DFT results

With r2SCAN on r2SCAN+rVV10 geometries, we obtain for Y in place of Zr paired with a vacancy of O at the 180° domain wall on (100) in polar orthorhombic (Pca21) ZrO2 (with the tetragonal pattern reversed and the polar layers in register, charge +1, defect at (0, 0, 0) and (-0.25, -0.25, 0.25) of the non-polar parent's cell, 3-fold O site, one defect per 51 Å² of wall, wall moving with oxygen crossing the cation plane) (remark: not checked against measurements) an Eb of the pristine domain wall (same wall area) of 0.071 eV.